Simulation summary

Calculations on intermetallic LaPtAu (No. 51) with r2SCAN meta-GGA yield a ρ × λ (worst axis) of 25.4 ×10⁻¹⁶ Ω m².
Calculations on yttrium platinum sulfide (Y4PtS2) (No. 63) with r2SCAN meta-GGA yield a ρ × λ (worst axis) of 63.2 ×10⁻¹⁶ Ω m² and a transport spin polarization P_t of -19 %.
Calculations on ordered ZrAs0.75P0.25 (No. 166) with r2SCAN meta-GGA yield a ρ × λ (worst axis) of 29.6 ×10⁻¹⁶ Ω m².
Calculations on HfTi2IrAu2Al3 (Amm2) with r2SCAN meta-GGA yield a ρ × λ (worst axis) of 44.4 ×10⁻¹⁶ Ω m².
Calculations on intermetallic ZrTi2Fe3 (No. 123) with r2SCAN meta-GGA yield a ρ × λ (worst axis) of 12.3 ×10⁻¹⁶ Ω m² and a transport spin polarization P_t of 39 %.
With r2SCAN meta-GGA, we obtain for Ca3Pd4Bi2As2 (P-3m1) a ρ × λ (worst axis) of 303 ×10⁻¹⁶ Ω m².
With r2SCAN meta-GGA, we obtain for intermetallic Ti3MoZn2 (No. 65) a ρ × λ (worst axis) of 21.0 ×10⁻¹⁶ Ω m².
With r2SCAN meta-GGA, we obtain for intermetallic Hf4Ni3Pt (No. 25) a ρ × λ (worst axis) of 19.2 ×10⁻¹⁶ Ω m².
With r2SCAN meta-GGA, we obtain for Fe3Co5 (R-3m) a ρ × λ (worst axis) of 8.15 ×10⁻¹⁶ Ω m² and a transport spin polarization P_t of 74 %.
With r2SCAN meta-GGA, we obtain for intermetallic Ca3Pd2Zn3 (No. 63) a ρ × λ (worst axis) of 29.1 ×10⁻¹⁶ Ω m².
With r2SCAN meta-GGA, we obtain for intermetallic Fe3Rh (No. 123) a ρ × λ (worst axis) of 14.4 ×10⁻¹⁶ Ω m² and a transport spin polarization P_t of 55 %.
Calculations on calcium nickel rhodium arsenide (Ca2Ni3RhAs4) (No. 115) with r2SCAN meta-GGA yield a ρ × λ (worst axis) of 32.6 ×10⁻¹⁶ Ω m².